Simulation summary

Task: estimate the DFT (PBE) result for tetragonal TiCrN2 (space group P4/nmm) (2:2 superlattice) (remark: not the ground state).
Answer: density of states within about 0.4 eV of the Fermi level 0.460 states/eV per atom, spin polarisation near the Fermi level 10.36 % and largest spin moment on one atom 2.365 μB

Q: What does HSE06 hybrid DFT give for an ultrathin sheet of MoTe2 (bilayer, parallel stacking, Te above a hollow site) (remark: doubtful)?
A: The electron affinity is 3.7 eV.

Q: What does DFT (PBEsol) give for MgZnO2 (space group Pmc21)?
A: The energy of formation is -2.1 eV per atom.

Task: estimate the r2SCAN+D3(BJ) result for a sheet of GaS (two layers, parallel, S over Ga).
Answer: electron affinity 3.9 eV

Task: estimate the rSCAN result for an ultrathin sheet of Ga2SeS (double layer, 180° relative rotation, S facing a hollow of the other layer) (remark: doubtful).
Answer: electron affinity 3.7 eV

Experimentally, GaN (F-43m) has a band gap of 3.3 eV (zincblende, 0 K).
Q: What does r2SCAN meta-GGA give for zinc blende GaN (space group F-43m)?
A: The calculated band gap is 2.2 eV.

Q: What does DFT (PBE) give for tetragonal Al2SbAs (space group P-4m2) (1:1 superlattice) (remark: doubtful)?
A: The static permittivity is 13.

Q: What does PET-OMat-S (machine-learned potential) give for tetragonal ZrCrN2 (space group P4/mmm)?
A: The volume is 11 Å³ per atom.